crystal  space group  theory  remark  formation energy [eV per atom]
Hg3Cd3Se5Te  P3m1  r²SCAN  -  -0.48
Pt3GeSi2  C222  HSE06  doubtful  -0.44
CuSrO6I  P312  r2SCAN+D4  -  -1.26
Sc4Sb2AsTe  Cmmm  r²SCAN  -  -1.33